DFT results

Calculations on p-type carriers in CaBi2O4 [C2/m, #12] with r2SCAN + spin-orbit coupling yield a maximum PF/τ at 300 K of 15 ×10¹⁰ W/(m K² s), a maximum PF/τ at 600 K of 32 ×10¹⁰ W/(m K² s) and a maximum PF/τ at 900 K of 40 ×10¹⁰ W/(m K² s).